According to HSE06 on r2SCAN geometries, an O atom (bonded to 3 In at 2.06 to 2.14 Å) in amorphous InGaZnO$_4$ quenched at 3 K/ps (quenched sample no. 5, free of defects) (remark: such values missed their lab check; a learned potential made the glass) has a ¹⁷O quadrupole coupling C_Q (eQV_zz/h) of 4.96 MHz.